Simulation summary

crystal	system	theory	remark	result
(0001)-oriented wurtzite Al0.67Sc0.33N between shorted (111)-oriented platinum electrodes	8 cation planes thick, ordered alloy with zigzag chains of the rarer cation, fcc Pt strained to fit the film, abrupt single-domain model, with Si in place of all the outermost cations at its top interface, polarized toward the top interface	r²SCAN+rVV10	the same calculation in HSE06 missed its lab check; an electrode reconstructed	electron Schottky barrier height with polarization pointing away from the interface 1.71 eV; electron barrier Φe at the interface with positive bound polarization charge 2.45 eV; hole SBH at the interface on the tail side of the polarization vector 1.52 eV; hole SBH at the interface on the head side of the polarization vector 0.79 eV
short-circuited metal-insulator-metal stack of Mo(110), tetragonal P42/nmc Hf0.5Zr0.5O2(100) and Mo(110)	8 cation planes thick, ordered alloy, clamped to the polar phase's lattice, pseudocubic indices, fourfold axis in the plane along the polar phase's long axis, bcc Mo strained to fit the film, abrupt single-domain model	LDA on r²SCAN+rVV10 geometries	the same calculation in HSE06 missed its lab check	(φn,top + φn,bottom)/2 0.88 eV; mean Schottky barrier for holes at the two interfaces 3.28 eV
zero-bias MIM junction of FE Hf0.5Zr0.5O2(111) (Pca2_1) with Ru(0001) on both sides	6 cation planes thick, ordered alloy, at +2% biaxial strain, hcp Ru strained to fit the film, abrupt single-domain model, polarization counted from cubic fluorite	RPBE on r²SCAN+rVV10 geometries	the same calculation in HSE06 missed its lab check	electron Schottky barrier height with polarization pointing away from the interface 1.66 eV; electron barrier Φe at the interface with positive bound polarization charge 1.82 eV; hole SBH at the interface on the tail side of the polarization vector 2.42 eV; hole SBH at the interface on the head side of the polarization vector 2.25 eV
short-circuited SrRuO3/PbTiO3/SrRuO3 (001) capacitor with a tetragonal P4mm film and SrO-terminated electrodes	17 cation layers, TiO2-terminated, cubic perovskite SrRuO3 strained to match the film, abrupt interfaces, single domain	HSE06 band edges on the r²SCAN+rVV10 line-up	this method missed its lab check; sensitive to spin; carriers spilled into the film in r2SCAN+rVV10, so barriers and fields reflect a pinned band edge, not the interface	electron Schottky barrier height with polarization pointing away from the interface 1.94 eV; electron barrier Φe at the interface with positive bound polarization charge 0.47 eV; hole SBH at the interface on the tail side of the polarization vector 0.88 eV; hole SBH at the interface on the head side of the polarization vector 2.36 eV
a shorted capacitor of tetragonal (P4mm) KNbO3 (001) between Rh-ended RhAl(001) electrodes	17 cation planes thick, ending in NbO2, CsCl-type RhAl strained to fit the film, abrupt single-domain model	PBEsol with a finer k-mesh on r²SCAN+rVV10 geometries	the same calculation in HSE06 missed its lab check; the electrode is strained by up to 5.6%; sensitive to the k-mesh; carriers spilled into the film in r2SCAN+rVV10, so barriers and fields reflect a pinned band edge, not the interface	electron Schottky barrier height with polarization pointing away from the interface 0.02 eV; electron barrier Φe at the interface with positive bound polarization charge -0.40 eV; hole SBH at the interface on the tail side of the polarization vector 1.53 eV; hole SBH at the interface on the head side of the polarization vector 1.95 eV
short-circuited TiN(111)/Hf0.5Zr0.5O2(001)/TiN(111) capacitor with a polar Pca2_1 film and Ti-terminated electrodes	ordered alloy slab spanning 8 cation planes, NaCl-structure TiN constrained to the film's in-plane lattice, one domain, abrupt interfaces, 1/2 extra fluorine per outermost cation at the top interface, P referenced to cubic fluorite and pointing away from that interface	LDA on r²SCAN+rVV10 geometries	the same calculation in HSE06 missed its lab check	electron Schottky barrier height with polarization pointing away from the interface 0.45 eV; electron barrier Φe at the interface with positive bound polarization charge 0.46 eV; hole SBH at the interface on the tail side of the polarization vector 3.52 eV; hole SBH at the interface on the head side of the polarization vector 3.51 eV
zero-bias MIM junction of FE Hf0.5Zr0.5O2(001) (Pca2_1) with W(110) on both sides	8 cation planes thick, ordered alloy, bcc W strained to fit the film, abrupt single-domain model, polarization counted from cubic fluorite, with 1/6 O removed for each outermost cation at its top interface, polarized away from the top interface	TASK on r²SCAN+rVV10 geometries	the same calculation in HSE06 missed its lab check	electron Schottky barrier height with polarization pointing away from the interface 1.89 eV; electron barrier Φe at the interface with positive bound polarization charge 2.27 eV; hole SBH at the interface on the tail side of the polarization vector 3.47 eV; hole SBH at the interface on the head side of the polarization vector 3.08 eV
a shorted capacitor of wurtzite Al0.67Sc0.33N (0001) between Al(111) electrodes	8 cation planes thick, ordered alloy with zigzag chains of the rarer cation, fcc Al strained to fit the film, abrupt single-domain model, with 1/3 H added for each outermost cation at its top interface, polarized away from the top interface	TASK on r²SCAN+rVV10 geometries	the same calculation in HSE06 missed its lab check; an electrode reconstructed	electron Schottky barrier height with polarization pointing away from the interface 1.31 eV; electron barrier Φe at the interface with positive bound polarization charge 1.56 eV; hole SBH at the interface on the tail side of the polarization vector 2.69 eV; hole SBH at the interface on the head side of the polarization vector 2.44 eV
short-circuited SrRuO3/BaTiO3/SrRuO3 (001) capacitor with a tetragonal P4mm film and SrO-terminated electrodes	monodomain ferroelectric of 17 cation planes with TiO2 terminations, biaxially strained by -3%, cubic-perovskite-type SrRuO3 epitaxially strained to it, atomically sharp interfaces	r²SCAN+rVV10	the same calculation in HSE06 missed its lab check; sensitive to spin; carriers spilled into the film in r2SCAN+rVV10, so barriers and fields reflect a pinned band edge, not the interface	electron Schottky barrier height with polarization pointing away from the interface 1.45 eV; electron barrier Φe at the interface with positive bound polarization charge -0.02 eV; hole SBH at the interface on the tail side of the polarization vector 0.85 eV; hole SBH at the interface on the head side of the polarization vector 2.31 eV
shorted metal-insulator-metal capacitor with RuAl(110) electrodes and a wurtzite GaN(0001) dielectric	ferroelectric: 8 cation layers, single domain, electrodes: CsCl-type RuAl strained to the ferroelectric, interfaces: abrupt	spin-polarized r²SCAN+rVV10 on geometries relaxed without spin	the same calculation in HSE06 missed its lab check; the electrode is strained by up to 7.6%; in GaN, electron barriers came out too high and hole barriers too low	electron Schottky barrier height with polarization pointing away from the interface 0.88 eV; electron barrier Φe at the interface with positive bound polarization charge 1.31 eV; hole SBH at the interface on the tail side of the polarization vector 1.44 eV; hole SBH at the interface on the head side of the polarization vector 1.01 eV
tetragonal KNbO3(001) thin film (space group P4mm) with gold (001) top and bottom electrodes shorted together	17 cation planes thick, ending in KO, fcc Au strained to fit the film, abrupt single-domain model	r²SCAN+rVV10	the same calculation in HSE06 missed its lab check; a band edge is near the Fermi level in r2SCAN+rVV10, so carriers may spill into the film	electron Schottky barrier height with polarization pointing away from the interface 1.85 eV; electron barrier Φe at the interface with positive bound polarization charge 1.43 eV; hole SBH at the interface on the tail side of the polarization vector 0.13 eV; hole SBH at the interface on the head side of the polarization vector 0.55 eV
wurtzite-phase Al0.75Sc0.25N (0001) layer between two grounded B-terminated ZrB2 (0001) contacts	8 cation layers thick, ordered alloy with zigzag minority-cation chains, AlB2-type ZrB2 strained to match the film, abrupt interfaces, single domain	PBEsol with a finer k-mesh on r²SCAN+rVV10 geometries	the same calculation in HSE06 missed its lab check	electron Schottky barrier height with polarization pointing away from the interface 1.43 eV; electron barrier Φe at the interface with positive bound polarization charge 2.53 eV; hole SBH at the interface on the tail side of the polarization vector 2.32 eV; hole SBH at the interface on the head side of the polarization vector 1.22 eV
KNbO3(001) thin-film capacitor (polar tetragonal P4mm phase) with Co-terminated CoAl(001) electrodes at zero bias (short circuit)	17-cation-layer film, NbO2 termination, CsCl-structured CoAl strained to the film lattice, abrupt monodomain model	PBEsol with a finer k-mesh on r²SCAN+rVV10 geometries	the same calculation in HSE06 missed its lab check; sensitive to the k-mesh; carriers spilled into the film in r2SCAN+rVV10, so barriers and fields reflect a pinned band edge, not the interface	electron Schottky barrier height with polarization pointing away from the interface 0.30 eV; electron barrier Φe at the interface with positive bound polarization charge -0.25 eV; hole SBH at the interface on the tail side of the polarization vector 1.24 eV; hole SBH at the interface on the head side of the polarization vector 1.80 eV
a shorted capacitor of tetragonal (P4mm) PbTiO3 (001) between Pd(001) electrodes	17 cation planes thick, ending in TiO2, fcc Pd strained to fit the film, abrupt single-domain model	LDA on r²SCAN+rVV10 geometries	the same calculation in HSE06 missed its lab check; carriers spilled into the film in r2SCAN+rVV10, so barriers and fields reflect a pinned band edge, not the interface	electron Schottky barrier height with polarization pointing away from the interface 0.81 eV; electron barrier Φe at the interface with positive bound polarization charge -0.16 eV; hole SBH at the interface on the tail side of the polarization vector 0.78 eV; hole SBH at the interface on the head side of the polarization vector 1.76 eV
a shorted capacitor of tetragonal (P4mm) PbTiO3 (001) between Pt(001) electrodes	9 cation planes thick, ending in TiO2, fcc Pt strained to fit the film, abrupt single-domain model	r²SCAN+rVV10	the same calculation in HSE06 missed its lab check; the film is so thin that its interfaces distort its middle; a band edge is near the Fermi level in r2SCAN+rVV10, so carriers may spill into the film	electron Schottky barrier height with polarization pointing away from the interface 0.74 eV; electron barrier Φe at the interface with positive bound polarization charge 0.12 eV; hole SBH at the interface on the tail side of the polarization vector 1.26 eV; hole SBH at the interface on the head side of the polarization vector 1.88 eV
tetragonal BaTiO3(001) thin film (space group P4mm) with aluminum (001) top and bottom electrodes shorted together	17 cation planes thick, ending in TiO2, fcc Al strained to fit the film, abrupt single-domain model	PBEsol on r²SCAN+rVV10 geometries	the same calculation in HSE06 missed its lab check; carriers spilled into the film in r2SCAN+rVV10, so barriers and fields reflect a pinned band edge, not the interface	electron Schottky barrier height with polarization pointing away from the interface -0.25 eV; electron barrier Φe at the interface with positive bound polarization charge -0.23 eV; hole SBH at the interface on the tail side of the polarization vector 2.06 eV; hole SBH at the interface on the head side of the polarization vector 2.04 eV